[ωB97M-V/SMD//B3LYP-D4] aqueous cleavage of the Si-O bond of Si(OH)2F-OSiH3 (a cluster model of SiO2) by water (helped by acetic acid), plus 3 explicit H2O, etchant conc. 1 M, proceeding associatively (remark: this method missed its lab check): electronic energy ΔE of the prereaction complex referenced to the free reactants = -52.4 kJ/mol, TS1 electronic energy relative to the free reactants (Si-O bond forms) = -27.2 kJ/mol, electronic energy of INT1 (adduct) relative to the isolated reactants = -39.5 kJ/mol, electronic energy of the second saddle point (2 H transferred) relative to the separated-reactant asymptote = -11.5 kJ/mol, electronic energy ΔE of intermediate 2 (adduct) referenced to the free reactants = -21.4 kJ/mol, ΔE(TS3, H transfer) relative to isolated reactants = -13.7 kJ/mol
[ωB97M-V/SMD//B3LYP-D4] Si–O bond cleavage in Si(OH)2F-OSi(OH)3 (a cluster model of SiO2) by NH3 in aqueous solution, plus 3 explicit H2O, etchant conc. 1 M, proceeding associatively (remark: this method missed its lab check): electronic energy ΔE of the prereaction complex referenced to the free reactants = -85.3 kJ/mol, TS1 electronic energy relative to the free reactants (Si-N bond forms) = -45.7 kJ/mol, electronic energy of INT1 (adduct) relative to the isolated reactants = -75.4 kJ/mol, second-transition-state electronic energy ΔE measured from the isolated reactants (Si–O bond making) = -28.8 kJ/mol, electronic energy ΔE of intermediate 2 (adduct) referenced to the free reactants = -48.0 kJ/mol, ΔE(TS3) vs. separated reactants (3 H transfers) = -2.5 kJ/mol
[ωB97M-V/SMD//B3LYP-D4] water-induced Ge–Si bond scission in aqueous GeH2(OH)-SiH3 (a molecular model of SiGe), in neat water with 3 additional explicit waters, direct route without adduct formation (remark: this method missed its lab check): electronic energy ΔE of the prereaction complex referenced to the free reactants = -28.9 kJ/mol, electronic energy of the first transition state relative to the separated reactants (Ge-O forms, Ge-Si breaks and H transfer) = 130.5 kJ/mol, ΔEel(INT, bond cleaved, new group on the central atom) vs. separated reactants = 114.4 kJ/mol, electronic energy of the second saddle point (2 H transferred) relative to the separated-reactant asymptote = 122.1 kJ/mol, ΔEel(separated reactants → product complex) = -42.1 kJ/mol
[ωB97M-V/SMD//B3LYP-D4] the aqueous oxidation of the Ge-Sn bond of Ge(OH)3-SnH3 (a cluster model of GeSn) by HO2⁻, 3 further explicit waters, etchant at 1 mol/L, multistep oxidation (remark: this method missed its lab check): electronic energy ΔE of the prereaction complex referenced to the free reactants = -61.8 kJ/mol, TS1 electronic energy relative to the free reactants (Ge-O bond forms) = -48.9 kJ/mol, adduct-intermediate electronic energy measured from the reactants at infinite separation = -65.9 kJ/mol, electronic energy of the second transition state relative to the separated reactants (Sn-O forms, Ge-Sn breaks, O-O breaks and 2 H transfers) = -4.8 kJ/mol, ΔEel(separated reactants → product complex) = -424.2 kJ/mol
[ωB97M-V/SMD//B3LYP-D4] the aqueous cleavage of the Ge-O bond of Ge(OH)3-OGe(OH)3 (a cluster model of GeO2) by HBr, 3 further explicit waters, etchant at 1 mol/L, its parts already together, associative path (remark: this method missed its lab check): electronic energy ΔE of the prereaction complex referenced to the free reactants = -63.8 kJ/mol, TS1 electronic energy relative to the free reactants (Ge-Br bond forms) = -41.2 kJ/mol, electronic energy of INT1 (adduct) relative to the isolated reactants = -48.4 kJ/mol, ΔE_elec of the H-transfer transition state TS2 vs. separated reactants = -38.0 kJ/mol, electronic energy ΔE of intermediate 2 (adduct) referenced to the free reactants = -49.8 kJ/mol, relative electronic energy of TS3 (Ge-O scission, separated reactants set to zero) = -36.5 kJ/mol
[ωB97M-V/SMD//B3LYP-D4] aqueous reaction Si(NH2)3-NH2 + HF + H3PO4 (Si–N cleavage, silicon nitride cluster model), microsolvated by 3 additional H2O, c(preassociated etchant) = 1 mol/L, associative path (remark: this method missed its lab check): electronic energy ΔE of the prereaction complex referenced to the free reactants = -88.1 kJ/mol, TS1 electronic energy relative to the free reactants (Si-F bond forms) = -87.3 kJ/mol, electronic energy of INT1 (adduct) relative to the isolated reactants = -173.2 kJ/mol, ΔE_elec of the H-transfer transition state TS2 vs. separated reactants = -165.0 kJ/mol, electronic energy ΔE of intermediate 2 (adduct) referenced to the free reactants = -173.9 kJ/mol, electronic energy of the third transition state relative to the separated reactants (Si-O forms and H transfer) = -150.9 kJ/mol
[ωB97M-V/SMD//B3LYP-D4] rupture of the silicon–oxygen bond of the low-k organosilicate model compound Si(CH3)3-OH by the combined action of HF and H3O⁺ in an aqueous medium, reactants plus 3 explicit H2O, preformed etchant complex conc. 1 M, direct non-adduct route (remark: this method missed its lab check): electronic energy ΔE of the prereaction complex referenced to the free reactants = -44.3 kJ/mol, electronic energy of the transition state relative to the separated reactants (Si-F forms, Si-O breaks and 3 H transfers) = -6.0 kJ/mol, ΔEel(separated reactants → product complex) = -70.8 kJ/mol
[ωB97M-V/SMD//B3LYP-D4] reaction of the OH⁻ anion with SiF3–GeH3 (model compound for SiGe) that cleaves the Si–Ge linkage in water, plus 3 explicit H2O, etchant conc. 1 M, proceeding associatively (remark: this method missed its lab check): electronic energy ΔE of the prereaction complex referenced to the free reactants = -20.4 kJ/mol, electronic energy of INT1 (adduct) relative to the isolated reactants = -46.8 kJ/mol, electronic energy of the second saddle point (2 H transferred) relative to the separated-reactant asymptote = -45.9 kJ/mol, electronic energy ΔE of intermediate 2 (adduct) referenced to the free reactants = -144.8 kJ/mol, relative electronic energy of TS3 (Si-Ge scission, separated reactants set to zero) = -86.1 kJ/mol, electronic energy of the third intermediate relative to the separated reactants (with the bond broken and a new group on the center) = -95.8 kJ/mol
[ωB97M-V/SMD//B3LYP-D4] the aqueous cleavage of the Si-Si bond of SiF-Si across the dimer of a nine-atom cage cut from Si(100) and capped with H (a cluster model of silicon) by water, 3 further explicit waters, in pure water, direct path with no adduct (remark: this method missed its lab check): electronic energy ΔE of the prereaction complex referenced to the free reactants = -24.1 kJ/mol, electronic energy of the first transition state relative to the separated reactants (Si-O forms, Si-Si breaks and H transfer) = 32.8 kJ/mol, ΔEel(INT, bond cleaved, new group on the central atom) vs. separated reactants = 13.3 kJ/mol, electronic energy of the second saddle point (2 H transferred) relative to the separated-reactant asymptote = 32.4 kJ/mol, ΔEel(separated reactants → product complex) = -117.1 kJ/mol
[ωB97M-V/SMD//B3LYP-D4] aqueous oxidation of the Si-As bond of SiH2(OH)-AsH2 (a cluster model of arsenic-doped silicon) by HO2⁻, 3 extra explicit H2O, [etchant] = 1 M, multistep oxidation pathway (remark: this method missed its lab check): electronic energy ΔE of the prereaction complex referenced to the free reactants = -64.5 kJ/mol, TS1 electronic energy relative to the free reactants (Si-O bond forms) = -35.2 kJ/mol, adduct-intermediate electronic energy measured from the reactants at infinite separation = -67.6 kJ/mol, electronic energy of the second transition state relative to the separated reactants (As-O forms, Si-As breaks, O-O breaks and H transfer) = -31.3 kJ/mol, ΔEel(separated reactants → product complex) = -452.7 kJ/mol
[ωB97M-V/SMD//B3LYP-D4] Si–Si bond scission by aqueous OH⁻ in Si(GeH3)2(OH)-SiH3 (SiGe cluster model), plus 3 explicit H2O, etchant conc. 1 M, proceeding associatively (remark: this method missed its lab check): electronic energy ΔE of the prereaction complex referenced to the free reactants = -82.5 kJ/mol, TS1 electronic energy relative to the free reactants (Si-O bond forms) = -33.6 kJ/mol, electronic energy of INT1 (adduct) relative to the isolated reactants = -70.7 kJ/mol, electronic energy at the second saddle point (breaking Si···Si bond) with the separated reactants taken as zero = -48.4 kJ/mol, ΔEel(separated reactants → IM2, bond broken and new group on the central atom) = -65.2 kJ/mol, ΔE(TS3, H transfer) relative to isolated reactants = -52.3 kJ/mol
[ωB97M-V/SMD//B3LYP-D4] Si–N bond cleavage by aqueous OH⁻ in the silicon nitride cluster model Si(NH2)(OH)2-NH2, plus 3 explicit H2O, etchant conc. 1 M, proceeding associatively (remark: this method missed its lab check): electronic energy ΔE of the prereaction complex referenced to the free reactants = -70.8 kJ/mol, Eel(TS1) − Eel(separated reactants) for Si–O bond formation with H transfer = -18.8 kJ/mol, electronic energy of INT1 (adduct) relative to the isolated reactants = -62.9 kJ/mol, ΔE_elec of the H-transfer transition state TS2 vs. separated reactants = -42.6 kJ/mol, electronic energy ΔE of intermediate 2 (adduct) referenced to the free reactants = -69.2 kJ/mol, ΔE(TS3, H transfer) relative to isolated reactants = -56.7 kJ/mol
[ωB97M-V/SMD//B3LYP-D4] aqueous oxidation of the Si-Si bond of SiH(OH)-SiH2 in the ring SiH(OH)(SiH2)3 (a cluster model of amorphous silicon) by HO2⁻, 3 extra explicit H2O, [etchant] = 1 M, multistep oxidation pathway (remark: this method missed its lab check): electronic energy ΔE of the prereaction complex referenced to the free reactants = -68.7 kJ/mol, TS1 electronic energy relative to the free reactants (Si-O bond forms) = -54.6 kJ/mol, adduct-intermediate electronic energy measured from the reactants at infinite separation = -78.8 kJ/mol, electronic energy of the second transition state relative to the separated reactants (Si-O forms, Si-Si breaks, O-O breaks and H transfer) = -68.8 kJ/mol, ΔEel(separated reactants → product complex) = -638.7 kJ/mol
[ωB97M-V/SMD//B3LYP-D4] silicon–hydrogen bond cleavage by the OH⁻ ion in water for silicon modeled as a Si(SiH3)F2-H cluster, plus 3 explicit H2O, etchant conc. 1 M, proceeding associatively (remark: this method missed its lab check): electronic energy ΔE of the prereaction complex referenced to the free reactants = -23.0 kJ/mol, adduct-intermediate electronic energy measured from the reactants at infinite separation = -132.3 kJ/mol, electronic energy of the second transition state relative to the separated reactants (Si-H breaks and 3 H transfers) = -38.6 kJ/mol, ΔEel(separated reactants → product complex) = -198.2 kJ/mol
[ωB97M-V/SMD//B3LYP-D4] the aqueous cleavage of the Si-O bond of Si(CH3)3-OSiH3 (a cluster model of a low-k organosilicate) by HCl, 3 further explicit waters, etchant at 1 mol/L, its parts already together, direct path with no adduct (remark: this method missed its lab check): electronic energy ΔE of the prereaction complex referenced to the free reactants = -30.1 kJ/mol, electronic energy of the transition state relative to the separated reactants (Si-Cl forms, Si-O breaks and 2 H transfers) = 35.0 kJ/mol, ΔEel(separated reactants → product complex) = -1.7 kJ/mol
[ωB97M-V/SMD//B3LYP-D4] the aqueous cleavage of the Si-N bond of Si(OH)3-NHSiH3 (a cluster model of silicon nitride) by HF2⁻, 3 further explicit waters, etchant at 1 mol/L, associative path (remark: this method missed its lab check): electronic energy ΔE of the prereaction complex referenced to the free reactants = -56.6 kJ/mol, Eel(TS1) − Eel(separated reactants) for Si–F bond formation with H transfer = -22.3 kJ/mol, electronic energy of INT1 (adduct) relative to the isolated reactants = -45.3 kJ/mol, electronic energy of the second saddle point (2 H transferred) relative to the separated-reactant asymptote = -22.1 kJ/mol, electronic energy ΔE of intermediate 2 (adduct) referenced to the free reactants = -84.2 kJ/mol, relative electronic energy of TS3 (Si-N scission, separated reactants set to zero) = -62.8 kJ/mol
[ωB97M-V/SMD//B3LYP-D4] aqueous cleavage of the Si-N bond of Si(NH2)2-NH in the ring Si(NH2)2NH(SiH2NH)2 (a cluster model of silicon nitride) by water, associative route in pure H₂O, 3 explicit waters in addition to the reactants (remark: this method missed its lab check): electronic energy ΔE of the prereaction complex referenced to the free reactants = -41.2 kJ/mol, TS1 electronic energy relative to the free reactants (Si-O bond forms) = 26.2 kJ/mol, electronic energy of INT1 (adduct) relative to the isolated reactants = -66.4 kJ/mol, ΔE_elec of the H-transfer transition state TS2 vs. separated reactants = -20.0 kJ/mol, electronic energy ΔE of intermediate 2 (adduct) referenced to the free reactants = -28.1 kJ/mol, electronic energy at the third saddle point (breaking Si···N bond, transfer of H) with the separated reactants taken as zero = -22.0 kJ/mol
[ωB97M-V/SMD//B3LYP-D4] aqueous cleavage of the Ge-O bond of Ge(OH)3-OSiH3 (a cluster model of SiGe's oxide) by H2O2 (keeping its O-O bond), plus 3 explicit H2O, etchant conc. 1 M, proceeding associatively (remark: this method missed its lab check): electronic energy ΔE of the prereaction complex referenced to the free reactants = -45.4 kJ/mol, Eel(TS1) − Eel(separated reactants) for Ge–O bond formation with H transfer = -12.7 kJ/mol, adduct-intermediate electronic energy measured from the reactants at infinite separation = -21.5 kJ/mol, E_elec(TS2, Ge–O breaking and H transfer) − E_elec(separated reactants) = 7.8 kJ/mol, ΔEel(separated reactants → product complex) = -24.1 kJ/mol
[ωB97M-V/SMD//B3LYP-D4] the aqueous cleavage of the Si-O bond of SiF3-OSi(OH)3 (a cluster model of SiO2) by HO2⁻ (keeping its O-O bond), 3 further explicit waters, etchant at 1 mol/L, associative path (remark: this method missed its lab check): electronic energy ΔE of the prereaction complex referenced to the free reactants = -92.5 kJ/mol, TS1 electronic energy relative to the free reactants (Si-O bond forms) = -88.6 kJ/mol, electronic energy of INT1 (adduct) relative to the isolated reactants = -94.1 kJ/mol, ΔE_elec of the H-transfer transition state TS2 vs. separated reactants = -91.3 kJ/mol, electronic energy ΔE of intermediate 2 (adduct) referenced to the free reactants = -144.6 kJ/mol, electronic energy at the third saddle point (forming Si···O bond) with the separated reactants taken as zero = -118.9 kJ/mol
[ωB97M-V/SMD//B3LYP-D4] reaction of the OH⁻ anion with Ge(OH)2F–OGe(OH)3 (model compound for GeO2) that cleaves the Ge–O linkage in water, plus 3 explicit H2O, etchant conc. 1 M, proceeding associatively (remark: this method missed its lab check): electronic energy ΔE of the prereaction complex referenced to the free reactants = -122.5 kJ/mol, Eel(TS1) − Eel(separated reactants) for Ge–O bond formation with H transfer = -106.7 kJ/mol, adduct-intermediate electronic energy measured from the reactants at infinite separation = -162.7 kJ/mol, electronic energy of the second transition state (Ge–O bond breaking) with respect to the isolated reactants = -108.0 kJ/mol, ΔEel(separated reactants → product complex) = -154.4 kJ/mol
[ωB97M-V/SMD//B3LYP-D4] the aqueous cleavage of the Ga-O bond of Ga(OH)2(H2O)-OIn(OH)2(H2O) (a cluster model of an oxide of In, Ga, Zn or Sn, such as IGZO or ITO) by H2O2 (keeping its O-O bond), 3 further explicit waters, etchant at 1 mol/L, a path on which the metal first binds the new group (remark: this method missed its lab check; includes the metal's uptake of water; the metal may hold too few waters; forms with a further bridge, which can be much lower, were left out): electronic energy ΔE of the prereaction complex referenced to the free reactants = -103.4 kJ/mol, Eel(TS1) − Eel(separated reactants) for Ga–O bond formation with H transfer = -74.3 kJ/mol, electronic energy, with respect to the isolated reactants, of the intermediate with the bond unbroken and a new group other than H2O bound to the metal centre = -100.4 kJ/mol, electronic energy of the second transition state (Ga–O bond breaking) with respect to the isolated reactants = -66.9 kJ/mol, ΔEel(separated reactants → product complex) = -86.9 kJ/mol
[ωB97M-V/SMD//B3LYP-D4] NH3-induced Si-Br cleavage in Si(SiH3)3-Br (halogen-etched Si cluster model, aqueous), plus 3 explicit H2O, etchant conc. 1 M, proceeding associatively (remark: this method missed its lab check): electronic energy ΔE of the prereaction complex referenced to the free reactants = -33.3 kJ/mol, TS1 electronic energy relative to the free reactants (Si-N bond forms) = -18.3 kJ/mol, adduct-intermediate electronic energy measured from the reactants at infinite separation = -82.0 kJ/mol, ΔEel(separated reactants → product complex) = -63.1 kJ/mol
[ωB97M-V/SMD//B3LYP-D4] aqueous cleavage of the Si-N bond of Si(NH2)2-NH in the ring Si(NH2)2NH(SiH2NH) (a cluster model of silicon nitride) by water, associative route in pure H₂O, 3 explicit waters in addition to the reactants (remark: this method missed its lab check): electronic energy ΔE of the prereaction complex referenced to the free reactants = -34.2 kJ/mol, Eel(TS1) − Eel(separated reactants) for Si–O bond formation with H transfer = 25.8 kJ/mol, electronic energy of INT1 (adduct) relative to the isolated reactants = -82.4 kJ/mol, ΔE_elec of the H-transfer transition state TS2 vs. separated reactants = -62.5 kJ/mol, electronic energy ΔE of intermediate 2 (adduct) referenced to the free reactants = -74.5 kJ/mol, electronic energy at the third saddle point (breaking Si···N bond, transfer of H) with the separated reactants taken as zero = -71.5 kJ/mol
[ωB97M-V/SMD//B3LYP-D4] HCl-mediated Si–N bond cleavage in the SiF3-N(SiH3)2 cluster model of SiN_x in water, microsolvated by 3 additional H2O, c(preassociated etchant) = 1 mol/L, associative path (remark: this method missed its lab check): electronic energy ΔE of the prereaction complex referenced to the free reactants = -25.0 kJ/mol, TS1 electronic energy relative to the free reactants (Si-O bond forms) = -14.1 kJ/mol, electronic energy of INT1 (adduct) relative to the isolated reactants = -24.7 kJ/mol, ΔE_elec of the H-transfer transition state TS2 vs. separated reactants = 1.8 kJ/mol, electronic energy ΔE of intermediate 2 (adduct) referenced to the free reactants = -23.7 kJ/mol, ΔE(TS3, H transfer) relative to isolated reactants = 1.3 kJ/mol